Calculated properties

DFT-r2SCAN predicts that Ba1 O11 V6 [No. 194] has a formation energy of -2.8 eV per atom. r2SCAN+rVV10 gives Cr2OSe2 [I4/mmm] a calculated smallest direct gap of 0.49 eV. r2SCAN+rVV10 gives CsTaS3 [P63mc] a crystal density of 4.96 g cm⁻³, a ΔE vs. competing phases of 13 meV atom⁻¹ and an E_coh per atom of 5.03 eV per atom. DFT-r2SCAN predicts that Au2 Cu5 O8 [No. 71] has a crystal density of 6.99 g cm⁻³, a ΔE vs. competing phases of 58 meV atom⁻¹, an E_coh per atom of 3.78 eV per atom and a DOS at the Fermi level of 0.10 per eV per atom. r2SCAN+rVV10 gives Ag2 Hf1 K2 Te4 [No. 21] a calculated Eg of 1.6 eV. DFT-r2SCAN gives As2 B1 Ni3 Pd3 [No. 189] a rigidity modulus of 63 GPa and a modulus of elasticity of 169 GPa. DFT-r2SCAN predicts that Al1 Ga1 Te4 Zn1 [No. 82] has an electronic dielectric permittivity εel (r2SCAN meta-GGA) of 8.28. DFT-PBEsol gives CoRh [Pmmn] a crystal density of 11.01 g cm⁻³ and a DOS at the Fermi level of 1.30 per eV per atom. DFT-r2SCAN predicts that Bi3 F2 K1 O4 [No. 8] has a formation energy of -1.7 eV per atom. DFT-r2SCAN predicts that Ga1 Mn1 O5 Sr2 [No. 36] has a magnetic moment of 0.0 μB per atom. DFT-r2SCAN gives Ga1 La1 Mn6 Sn5 [No. 160] an atomic volume of 21 Å3/atom. DFT-r2SCAN gives Sc3ZrSi8 [Pmm2] a formation energy of -0.6 eV per atom. DFT-r2SCAN gives Ag1 Ga2 Li1 Te4 [No. 82] an atomic volume of 30 Å3/atom. HSEsol gives Rb1 S3 Ta1 [No. 194] a calculated Eg of 0.0 eV. DFT-HSE06 predicts that As5 Br21 Pd3 [No. 2] has a calculated Eg of 2.3 eV. DFT-r2SCAN predicts that B1 F4 Na1 [No. 88] has a formation energy of -3.2 eV per atom. Measurements on B1 F4 Na1 (Cmcm) find a formation enthalpy of -1844.7 kJ/mol (298 K).